A surface N atom (bonded to 2 Si, and to B of the adsorbate; 0.3 Å below the adsorbate-free surface's top heavy atom) beside reacted BCl3 (split into BCl2 (on N and Si) and Cl (on Si)) on clean (0001) surface of β-Si3N4 (adsorbed at a surface density of 0.67 × 10¹⁴ per cm²) was studied in r2SCAN+rVV10 (remark: the surface is metastable, as it has a lower form; other products may be lower), where its min. N-Si bond distance equals 1.75 angstrom, its largest bonded N–Si distance equals 1.76 angstrom and its bond length between surface N and adsorbate B equals 1.39 angstrom.